GaAl3N4 (Cc, No. 9); DFT-r2SCAN; density: 4.030 g/cm^3; mean nearest-neighbour distance: 1.892 Å; unit-cell parameter a: 6.248 Å; unit-cell parameter b: 10.82 Å; lattice parameter c: 5.927 Å; conventional-cell β: 121.8 deg
HfZr2SiN2 (Amm2, No. 38); DFT-PBEsol; ΔH_f: -1.09 eV/atom
VReS2Te2 (P-6m2), +1.5% biaxial strain in the (0001) plane; PBE+D3(BJ); theoretical E_g: 0.00 eV
MgCd2CoO4 (Cm), -3% uniaxial strain along [001]; MACE-MPA-0 (machine-learned potential); atomic volume: 14.4 A^3/atom
Cu2In (P63/mmc), on the lattice of Au2In; DFT-PBE; mean nearest-neighbour distance: 2.833 Å; mean first-shell distance ⟨R⟩ for the Cu site: 3.070 Å
HfTa2Nb3C6 (Cm), +3% biaxial strain in the (100) plane, other dimensions held; DFT-PBEsol; density of states within about 0.4 eV of the Fermi energy: 0.339 states/eV per atom; energy relative to the unstrained structure: 43.50 meV per atom; mean biaxial stress (tension positive): 19.68 GPa
InAlPAs (P3m1), -1% biaxial strain in the (0001) plane; GFN1-xTB (tight binding); energy relative to the unstrained structure: 1.962 meV per atom; mean biaxial stress (tension positive): -1.335 GPa
MoSeTe (R3m, No. 160); DFT (LDA); hole eff. mass (directional harmonic avg.): 1.060 m0